Computed values

Task: estimate the HSE06 result for KAg2PTe4 (space group I-42m).
Answer: calculated electronic band gap 0.94 eV

Task: estimate the HSE06 result for ordered Sn0.5Si2.5N4 (space group Pm).
Answer: calculated electronic band gap 4.56 eV

Task: estimate the LDA (VWN) result for InGa2AlAs4 (space group P-42m).
Answer: calculated electronic band gap 0.26 eV

Q: What does RS-DDH give for ordered Zr0.5Ti0.5GeO4 (space group Immm)?
A: The calculated electronic band gap is 3.43 eV.

Task: estimate the optB88-vdW result for Zr4TiAg (space group P4/mmm).
Answer: calculated electronic band gap 0.00 eV

Q: What does DD-RSH-CAM give for AlB2N3 (space group P6_3mc) (biaxial ε∥ = -0.5%, (0001) plane)?
A: The calculated electronic band gap is 5.99 eV.

Q: What does LDA give for Mg2YN (space group R-3m)?
A: The calculated electronic band gap is 0.00 eV.

Task: estimate the HSE06 result for Na3H2F (space group I4/mmm).
Answer: calculated electronic band gap 5.10 eV

Task: estimate the HSE06 result for VW2 (space group I4/mmm) (strained +3% in shear between [001] and [110]).
Answer: calculated electronic band gap 0.00 eV

Task: estimate the HSE06 result for Ta3HfC4 (space group Pmmm) (fixed Ta3TiC4 cell).
Answer: calculated electronic band gap 0.00 eV

Task: estimate the HSE06 result for TaTi2Co9 (space group P-3m1).
Answer: calculated electronic band gap 0.00 eV

Q: What does PBEsol give for TaW5 (space group Cmmm) (P = 1.5 GPa)?
A: The calculated electronic band gap is 0.00 eV.

Q: What does LDA give for Ge9C (space group R3m) (uniaxial [0001] strain of +1.6%, laterally clamped)?
A: The calculated electronic band gap is 0.00 eV.

Task: estimate the HSE06 result for Au3Ag2 (space group C2/m) (-2.4% biaxial strain in the (001) plane).
Answer: calculated electronic band gap 0.00 eV

Task: estimate the LAK result for TiMnCoSn (space group F-43m) (-1.5% biaxial strain in the (001) plane).
Answer: calculated electronic band gap 0.33 eV

Task: estimate the CAM-B3LYP result for CuAlO2 (space group R-3m).
Answer: calculated electronic band gap 5.84 eV